Q: What does GGA-PBEsol give for the band of the Si-O stretch of OH bonded to Si (mixed with the motion of the slab's own bonds; Si-O stretch of O bonded to Mo and Si; the lower in wavenumber of 2 such; 5 modes per cell) at the reacting site after the step O-H* + O-MoCl4* → (O)2MoCl3* + HCl (earlier: MoCl5 binds at O-H and loses Cl as HCl) on a-SiO2 with 4.1 surface OH sites per nm² (slab model with a cell area of 1.5 nm²) (remark: one small patch, and a learned potential made the glass; another conformer than in r2SCAN+rVV10; the product may have lower forms)?
A: The average length of the stretching bonds is 1.623 Å.